NiPtLi12 [No. 10]
functional: PET-OMat-S (machine-learned potential)
V/N: 15.8 Å^3/atom

Cu2SiSe2S [No. 36]
functional: PET-OMAD-S (machine-learned potential)
V/N: 19.0 Å^3/atom

Ba2SrRuSb2O6 [No. 164]
functional: r2SCAN meta-GGA
V/N: 16.4 Å^3/atom

Zn4Ag3 [No. 139]
functional: PET-OMAD-S (machine-learned potential)
V/N: 14.9 Å^3/atom

Cs2NbCl4Br2 [No. 139]
functional: vdW-DF-cx
V/N: 29.6 Å^3/atom

YScZnIn [No. 131]
functional: PET-OMat-S (machine-learned potential)
V/N: 23.0 Å^3/atom

Cu4ZnCoPb2Se8 [No. 38]
functional: MACE-MPA-0 (machine-learned potential)
V/N: 24.3 Å^3/atom

MgHgSe2 [No. 8]
functional: DFT (PBEsol)
V/N: 27.5 Å^3/atom